cubic diamond (C), point defect B_i, charge -1
functional: r²SCAN
interatomic separation r(B-C) for the 3 C atoms closest to B: 1.58 Å
radial force constant kr between B and each of its 3 nearest C neighbours: 15.4 eV/Å²
distance between B and its 4th closest C neighbour: 1.61 Å
k_stretch(B–C) for the 4th nearest C: 11.6 eV/Å²